Within r2SCAN meta-GGA, tetragonal ordered SrGa2.5Al1.5 (P-4m2) is found to have an interband ε_2 at 0.5 eV of 29, an interband ε_2 at 0.75 eV of 28, an interband ε_2 at 1 eV of 19, an interband ε_2 at 1.25 eV of 19, an interband ε_2 at 1.5 eV of 22 and an interband ε_2 at 2 eV of 29.
Within r2SCAN meta-GGA, CaY2Ga2 (P4/mbm) is found to have an interband ε_2 at 0.5 eV of 38, an interband ε_2 at 0.75 eV of 30, an interband ε_2 at 1 eV of 30, an interband ε_2 at 1.25 eV of 28, an interband ε_2 at 1.5 eV of 25 and an interband ε_2 at 2 eV of 14.